Computed values

| formula | case | method | remark | +2/0 transition level depth below the conduction band edge, from the global-minimum site of each charge state [eV] |
|---|---|---|---|---|
| an O vacancy in amorphous InGaZnO4 | 168-atom sample no. 4 | HSE06 (relaxed in HSE06) | a learned potential made the glass; not checked against measurements; the RPA puts such levels lower in energy | -0.21 |